DFT results

Q: What does MACE-MPA-0 (machine-learned potential) give for Zr2Hg3Cs2S8 [P-1]?
A: The modulus of rigidity (Hill average) is 6.02 GPa, the aggregate Young's modulus Y (VRH) is 15.43 GPa, the Poisson's ratio (Voigt–Reuss–Hill average) is 0.281, the longitudinal sound velocity v_l (polycrystalline) is 2.118 km s⁻¹, the v_t (polycrystal) is 1.168 km s⁻¹ and the Θ_D (elastic) is 121.1 K.

Task: estimate the GGA-PBEsol result for Rh7Ru [Fm-3m].
Answer: modulus of rigidity (Hill average) 179.0 GPa, aggregate Young's modulus Y (VRH) 448.5 GPa, C11 483.1 GPa, C12 212.7 GPa, C44 215.9 GPa and Poisson's ratio (Voigt–Reuss–Hill average) 0.253

Q: What does PET-OMat-S (machine-learned potential) give for Al2ZnMg3Ba4 [Cm]?
A: The modulus of rigidity (Hill average) is 10.27 GPa, the aggregate Young's modulus Y (VRH) is 26.30 GPa, the maximum phonon frequency at Γ (simulation cell) is 262.7 1/cm, the excess enthalpy over a mechanical mixture of Immm Ba2Zn2Al and Immm Ba2Mg2Al is 7.727 meV per atom, the Poisson's ratio (Voigt–Reuss–Hill average) is 0.280 and the longitudinal sound velocity v_l (polycrystalline) is 3.065 km s⁻¹.

Q: What does HSE give for Ru2LaB2 [I4/mmm] (remark: doubtful: the cell is unstable against strain in DFT)?
A: The modulus of rigidity (Hill average) is 53.96 GPa, the aggregate Young's modulus Y (VRH) is 142.3 GPa, the C11 is 306.2 GPa, the C12 is 137.4 GPa, the C13 is 37.29 GPa and the C33 is 201.9 GPa.

Task: estimate the PET-OMAD-S (machine-learned potential) result for GaZnY [P6_3mc].
Answer: modulus of rigidity (Hill average) 55.19 GPa, aggregate Young's modulus Y (VRH) 133.3 GPa, C11 154.5 GPa, C12 50.87 GPa, C13 40.86 GPa and C33 117.9 GPa

Task: estimate the PET-OMat-S (machine-learned potential) result for Fe2Co2Ni3Pt [Fmmm].
Answer: modulus of rigidity (Hill average) 95.93 GPa, aggregate Young's modulus Y (VRH) 245.7 GPa, maximum phonon frequency at Γ (simulation cell) 293.5 1/cm, excess enthalpy over a mechanical mixture of P4/mmm FeCoNi2 and P4/mmm FeCoPt2 -0.090 meV per atom, Poisson's ratio (Voigt–Reuss–Hill average) 0.281 and longitudinal sound velocity v_l (polycrystalline) 5.446 km s⁻¹

Q: What does GGA-PBEsol give for ZnFr2F4 [I4/mmm]?
A: The modulus of rigidity (Hill average) is 13.31 GPa, the aggregate Young's modulus Y (VRH) is 34.71 GPa, the C11 is 54.65 GPa, the C12 is 25.86 GPa and the C13 is 18.09 GPa.

Task: estimate the SevenNet-l3i5 (machine-learned potential) result for IrRuSrS6 [P312].
Answer: modulus of rigidity (Hill average) 22.89 GPa, aggregate Young's modulus Y (VRH) 63.56 GPa, C11 133.5 GPa, C12 102.6 GPa, C13 60.43 GPa and C33 142.9 GPa